Calculated properties

crystal  symmetry  system  functional  remark  result
gaseous Ru(NMe2)2  -  name: bis(dimethylamido)ruthenium  binary-encounter-Bethe (BEB) theory on G0W0 levels//ωB97X-D3(BJ)  not checked against measurements  total electron-impact ionization cross section at 8 eV 0.445 Å²; total electron-impact ionization cross section at 10 eV 1.93 Å²; total electron-impact ionization cross section at 12 eV 3.54 Å²; total electron-impact ionization cross section at 15 eV 6.37 Å²; total electron-impact ionization cross section at 20 eV 11.9 Å²; total electron-impact ionization cross section at 30 eV 19.3 Å²
one F atom replacing one O atom in amorphous Ga-Zn oxide (Ga:Zn atomic ratio 1:1)  -  at an O site originally bonded to Ga at 1.83 Å, Ga at 1.84 Å, Zn at 1.98 Å, Fermi level at the conduction band minimum, against ½F2 and ½O2  DFT (r2SCAN)  a learned potential made the glass; not checked against measurements; one site in one model; includes a lasting rearrangement of the glass  formation energy (charge +1) 0.14 eV
hydroxylated monoclinic ZrO2(-111), with 4.5 bridging OH per nm²  -  band of the Hf-Cl stretch of Cl bonded to Hf (one mode per cell) at the reacting site before the step O-H* + O-HfCl3* → (O)2HfCl2* + HCl (earlier: HfCl4 binds at O-H and loses Cl as HCl), 1.3 nm² cell  DFT-PBEsol  not checked against measurements; less sure, as it couples to atoms that were held  infrared intensity (per cell, field normal to the surface) 8.5 km/mol
the gas-phase protolysis Sn(NH2)Cl3 + NH3 → Sn(NH2)2Cl2 + HCl  -  -  PW6B95-D3(BJ)//ωB97X-D3(BJ)  the same calculation in ωB97M-V missed its lab check on activation energies; the saddle lies below the separated products  activation enthalpy at 298 K (from separated reactants, singlet path) 44.1 kJ/mol
reaction Rh(acac)(cod)* → Rh(cyclo[CCH2CH2CHCHCH2CH2CH])(acac)* + H* on Rh(211)  -  acac: acetylacetonate, cod: 1,5-cyclooctadiene  harmonic transition-state theory on r2SCAN+rVV10//rev-vdW-DF2  the same calculation in rev-vdW-DF2 missed its lab check on barriers; an adsorbate's ring lies on the surface, and has nearly left its metal; the slab's lower magnetic state isn't used  log10 of the backward rate constant in s⁻¹ (300 °C, per site at unit coverages) 5.8
4H-silicon carbide  -  Ge_Si–Al_Si center, 4H polytype, charge 0, spin 1/2, on the hexagonal site of Si and the hexagonal site of Si, about C1 symmetry, nucleus: Si with 4 C at 1.87 to 1.90 Å, 1.87 Å from the atom with the most spin  PBEsol on HSE06 geometries  probably depends on the cell's size  net spin on the atom (in its Voronoi cell) 0.008 electrons
InGaZnO4 (amorphous, low density, 5.24 g/cm³)  -  Zn atom (bonded to 5 O; 3.66 Å from the defect) at an O vacancy with one H 2.8 Å away (charge -1; as H on metal; the missing O was bonded to 2 Ga and 2 Zn; the metals nearest to the vacant site are Ga at 1.5 Å, Ga at 1.6 Å, Zn at 2.5 Å, Zn at 2.8 Å and Ga at 3.6 Å)  HSE06 on r2SCAN geometries  such values missed their lab check; a learned potential made the glass; metals trap two of the electrons, and in HSE06 such forms are almost never as stable as charge +1  quadrupole coupling C_Q of ⁶⁷Zn 9.4 MHz
hydroxylated β-Ga2O3(010), with 5.8 terminal OH and 5.8 bridging OH per nm²  -  surface O atom (bonded to 2 Ga, and to Ti of the adsorbate; 1.6 Å below the adsorbate-free surface's top heavy atom) beside the adsorbed product of the step O-H* + Ti(NMe2)4 → O-Ti(NMe2)3* + HNMe2, coverage 0.73 per nm²  r2SCAN+rVV10  the product may have lower forms  shortest bond length O-Ga 1.83 Å; longest bond length O-Ga 1.95 Å; bond length O-Ti (to the adsorbate) 2.08 Å
gas-phase ion-pair formation e⁻ + Sc(NH2)(NEtMe)2 → Sc(NH2)(NEtMe)⁻ + NEtMe⁺ (rearranged) + e⁻  -  -  ωB97M-V//ωB97X-D3(BJ)  not checked against measurements  thermochemical threshold energy at 0 K 8.32 eV
vanadium aluminum carbide  P6_3/mmc  Nb_Al  DFT (r2SCAN)  not checked against measurements  solution energy (against bulk Nb and bulk Al) 0.90 eV
gaseous Ni(CO)(CNMe)  -  name: carbonyl(methyl isocyanide)nickel  G0W0@ωB97X-D3(BJ)//ωB97X-D3(BJ)  not checked against measurements  binding energy of occupied level 13 (counted from the highest, with levels of like energy grouped) 34.0 eV
hafnium  P6_3/mmc  palladium diffusing by the vacancy mechanism, on Hf's site, paired with a vacancy of Hf  optB86b-vdW on r2SCAN geometries  not checked against measurements  migration barrier (within the (001) plane) 0.73 eV; upper bound on the migration barrier (in all three dimensions) 0.80 eV; top of the highest hop in which the guest moves (above the lowest guest-vacancy pair) 0.73 eV; solute-vacancy binding energy (positive if they attract) 0.06 eV